compound; system; functional; Ek of TiCl normal to the surface (t = 89.75 fs) [eV]; Ek of TiCl normal to the surface (t = 110.06 fs) [eV]; Ek of TiCl normal to the surface (t = 132.97 fs) [eV]; Ek of TiCl normal to the surface (t = 159.8 fs) [eV]
initially bare TiN(100), with N replaced by 3 Cl at 2.8 per nm²; recoil ejection of TiCl from the surface, one trajectory at a recoil energy of 10.74 eV, collective outward-normal kick to TiCl including bridging ligands, 1 Ti-N, 3 Ti-Cl and 1 Cl-Ti surface bonds, Ti 0.48 Å below the highest atom, 0.71 nm² cell, 0 K; r2SCAN molecular dynamics; 3.37; 2.35; 1.66; 1.29